First-principles data

C54 TiGe2 (space group Fddd) was studied in r2SCAN meta-GGA, where its maximum distance from Ge to its first-shell neighbors equals 2.911 Å.
Within SevenNet-l3i5 (machine-learned potential), YMo4Cu3O12 (space group Im-3) (remark: without LO-TO splitting) is found to have a highest Γ-point phonon frequency of 542 cm^-1.
Within OFR2, Al₂LuYO₆ (space group P4/mmm, tetragonal) is found to have a hole effective mass mh* harmonically averaged over directions of 0.736 m₀.
Within PET-MAD-S 1.6 (machine-learned potential), AlInB₂P₄ (space group P3m1, trigonal) (-4.5% biaxial strain in the (0001) plane) is found to have a strain energy of 35.90 meV atom⁻¹ and an average in-plane normal stress (+ tensile, − compressive) of -7.193 GPa.
Ga₄In₃P₆As (space group Cm, monoclinic) (-1.5% biaxial strain in the (100) plane) was studied in HSE06 hybrid DFT, where its calculated smallest direct gap equals 1.875 eV.
Within r2SCANh, alpha-PbO2-type GeO2 (space group Pbcn) is found to have a calculated electronic band gap of 3.54 eV. When GeO2 (amorphous) is measured, the optical gap is 5.6 eV (absorption edge, fused glass).
Within optPBE-vdW, GaCoOsZr (space group F-43m, cubic) is found to have a lowest Γ-point phonon frequency excluding acoustic modes (imaginary reported as negative) of 168.2 cm^-1.
AlGa₄P₂As₃ (space group Imm2, orthorhombic) (-1.2% biaxial strain in the (010) plane) was studied in PET-MAD-S 1.6 (machine-learned potential), where its strain energy equals 3.014 meV atom⁻¹ and its average in-plane normal stress (+ tensile, − compressive) equals -1.882 GPa.
In₂PdRh (space group P4/mmm, tetragonal) (P4/mmm order with 67% unlike pairs) was studied in HSE06 hybrid DFT (remark: doubtful), where its average DOS within approximately ±0.4 eV of the Fermi level equals 0.366 states/eV per atom.
Within PET-MAD-S 1.6+D3(BJ) (machine-learned potential), GaSrSiH (space group P3m1, trigonal) is found to have a lowest Γ-point phonon frequency excluding acoustic modes (imaginary reported as negative) of 132.2 cm^-1.
Ga₂In₂P₂AsSb (space group C2, monoclinic) was studied in r2SCAN meta-GGA, where its volume per atom equals 25.6 A^3/atom.
Within HSE06 hybrid DFT, CaGe₄O₉ (space group C2, monoclinic) (+0.5% biaxial strain in the (010) plane) is found to have a calculated smallest direct gap of 5.099 eV.
Within DFT (PBEsol), W₃Cr₃Ge₂ (space group R32, rhombohedral) is found to have a volume per atom of 13.4 A^3/atom.
Sn₂CdPbSe₄ (space group P2/m, monoclinic) was studied in r2SCAN meta-GGA, where its average Se-site bond length (6 nearest neighbors) equals 2.994 Å.
Within HSE06 hybrid DFT, wurtzite-derived Mg₂PN₃ (+2.4% uniaxial strain along [010]) is found to have a calculated smallest direct gap of 5.712 eV, a strain energy of 4.180 meV atom⁻¹ and a tension-positive uniaxial stress of 5.340 GPa.
Within rev-vdW-DF2, 4H-SnS₂ (space group P6₃mc, hexagonal) (at 2 GPa) is found to have a volume per atom of 21.8 A^3/atom.
Bi₂PbTe₂Se₂ (space group P2/m, monoclinic) was studied in r2SCAN+rVV10, where its cell parameter a equals 7.445 Å, its unit cell dimension b equals 4.326 Å, its lattice constant c equals 14.24 Å, its ρ equals 7.668 g/cm³, its average nearest-neighbor distance equals 3.003 Å and its β (conventional cell) equals 101.4 deg.
Ga₂PbAu₂ (space group P6₃/mmc, hexagonal) was studied in MACE-MPA-0 (machine-learned potential) (remark: without LO-TO splitting), where its highest Γ-point phonon frequency equals 136 cm^-1.
Within DFT (PBEsol), Ba₄SbTe₂Cl (space group I4/mmm, tetragonal) is found to have a formation enthalpy of -1.69 eV/atom.
Within HSE06+BSE, GaCl3 (space group P-1) (at 2 GPa) is found to have a lowest direct exciton binding energy of 1.208 eV, a photon energy of the first optically allowed exciton resonance of 3.826 eV and a refractive index n at 589 nm with electron-hole interaction of 1.948.
Within GW (G0W0 from r2SCAN), Bi₂PbS₄ (space group R-3m, rhombohedral) is found to have a calculated smallest direct gap of 1.212 eV.
Within r2SCAN meta-GGA, L12 TaCo3 (space group Pm-3m) is found to have a cell parameter a of 3.602 Å, a ρ of 12.71 g/cm³, an average nearest-neighbor distance of 2.547 Å, a minimum first-shell distance around Ta of 2.547 Å and a maximum distance from Ta to its first-shell neighbors of 2.547 Å. Measurements on it find a = 3.647 Å (α, fcc) and a density of 12.25 g/cm³ (α, Cu3Au type, X-ray density, metastable phase, X-ray diffraction).
Within MACE-MPA-0 (machine-learned potential), Fe3Ir2Ni5 (space group P3m1) (remark: without LO-TO splitting) is found to have a highest Γ-point phonon frequency of 249 cm^-1.
Within r2SCAN meta-GGA, BeLiP (space group P6₃/mmc, hexagonal) is found to have a ρ of 1.850 g/cm³, an average nearest-neighbor distance of 2.325 Å, a cell parameter a of 3.619 Å and an average Li-site bond length (12 nearest neighbors) of 2.795 Å. Measurements on BeLiP (anti-PbFCl type, P4/nmm) find a density of 1.98 g/cm³.